Simulation summary

Compound & Symmetry & Case & measured & Functional & Remark & Result \\
\hline
Ca3Al2O6 & R-3 & - & Ca3Al2O6 (Pa-3): formation enthalpy = -3600 kJ/mol, or -3.392 eV/atom (298 K) & HSE06 hybrid DFT & - & heat of formation -3.07 eV per atom \\
triclinic MnO4Ta & #2 & - & - & r2SCAN+U & - & site magnetic moment (max.) 3.33 μB; saturation magnetisation μ_0M_s 0.00 T; magnetic energy difference ΔE = E_other − EFM (lowest-energy other order) -15 meV per magnetic atom \\
dysprosium aluminate perovskite & - & - & - & HSE06 hybrid DFT & 4f levels left out & theoretical electronic band gap 7.45 eV \\
NaSi2N3 & Cmc21 & - & - & HSE06 hybrid DFT & - & theoretical electronic band gap 5.76 eV \\
cubic Al5Se8 & #216 & - & - & r2SCAN meta-GGA & - & ρ_calc 4.47 g/cm^3; energy relative to competing phases 84 meV atom⁻¹; E_coh 3.82 eV per atom; density of states at the Fermi energy 0.61 per eV per atom \\
ZrS3 & P21/m & - & smallest direct gap = 2.57 eV (ZrSe3 type, single crystal, E perpendicular to b, optical absorption) & HSE06 hybrid DFT & - & theoretical min. direct gap 2.06 eV \\
tetragonal F6Li2Pd & #136 & - & - & r2SCAN0 & - & heat of formation -2.34 eV per atom \\
CrB-type YCo & Cmcm & (010) surface & - & r2SCAN meta-GGA & - & surface energy γ 0.79 J/m² \\
rhombohedral AsSnTe3 & #160 & wavelength: 633, thickness: 10 & - & r2SCAN, from the optical spectrum & - & ħω_p (Drude) 3.91 eV \\
c-boron nitride & - & - & electronic permittivity = 4.5 (cubic, 300 K) & r2SCAN meta-GGA & - & electronic dielectric constant 4.45; lowest zone-centre optical mode frequency 1044 cm-1; wavenumber of the highest vibrational mode at the Brillouin zone center with TO–LO splitting 1302 cm-1 \\
hexagonal Al2Ba3Ge3 & #189 & - & - & r2SCAN meta-GGA & - & heat of formation -0.57 eV per atom \\
tetragonal CdMgTe4Zn2 & #121 & carriers: electrons & - & a thermal average over PBEsol's bands (fitted to HSE06's, with spin-orbit coupling) & - & electron conductivity mass m*c from the HSE06 band structure 0.145 m0 \\
rhombohedral AsCa2Cl & #166 & - & - & HSE06 hybrid DFT & - & theoretical electronic band gap 2.05 eV \\
Ba2LuBiO6 & R-3 & - & - & r2SCANh & without LO-TO splitting & maximum zone-center phonon frequency (no LO-TO splitting) 713 cm-1 \\
B2 AlSc & - & - & - & r2SCAN meta-GGA & - & ρ_calc 3.12 g/cm^3; energy relative to competing phases 6 meV atom⁻¹; E_coh 4.28 eV per atom; density of states at the Fermi energy 0.36 per eV per atom \\
cubic CdMg3S4 & #215 & - & - & r2SCAN meta-GGA & - & V/N 23.3 A^3/atom \\